Simulation summary

With r2SCAN+rVV10, we obtain for TaO2(ClO2) in P321 a density of 4.67 g/cm³, an energy above competing phases of 289 meV/atom and a cohesive energy of 5.10 eV/atom.
With r²SCAN, we obtain for MgCd2As2 in P-3m1, #164 a computed least direct gap of 0.44 eV.
With r²SCAN, we obtain for BaSr3Pd in Pm-3m, #221 a formation energy of -0.27 eV/atom.
With r²SCAN, we obtain for LiIn2 in P-3m1, #164 a resistivity at 300 K of a square wire 8 nm wide in r2SCAN of 20.3 μΩ cm.
With r2SCAN+rVV10, averaged at 300 K, we obtain for CuHfTaS5 in Cmc21, #36 a mean hole mass of 0.45 mₑ.
With phonons alone in PBEsol, at 300 K, we obtain for TaPt2 in Immm, #71 a mean free path of electrons at 300 K of 9.2 nm.
Calculations on KNi2S3 in R-3m, #166 with r2SCAN, of the electrons alone, at long wavelengths yield a birefringence of 1.604.
Calculations on AgGeBSe4 in Pc, #7 with r2SCAN+rVV10 yield a density of 5.34 g/cm³ and a cohesive energy of 3.68 eV/atom.